| compound | symmetry | system | theory | result |
|---|---|---|---|---|
| monoclinic indium antimonate (InSbO₄) | P2₁/c, No. 14 | p-type conduction | HSE06+SOC | Seebeck coefficient at 600 K (doping 1e+18 per cm³) 685 μV/K; Seebeck coefficient at 600 K (doping 1e+19 per cm³) 487 μV/K; Seebeck coefficient at 600 K (doping 1e+20 per cm³) 294 μV/K; Seebeck coefficient at 600 K (doping 1e+21 per cm³) 138 μV/K |
| monoclinic Cu2 Te3 Ti1 | C2/m, No. 12 | Ti 2p level, reference: titanium, in space group 194 | r²SCAN | binding energy from the Fermi level 454.78 eV; binding energy shift 0.98 eV; initial state part of the shift 1.14 eV; screening part of the shift -0.16 eV |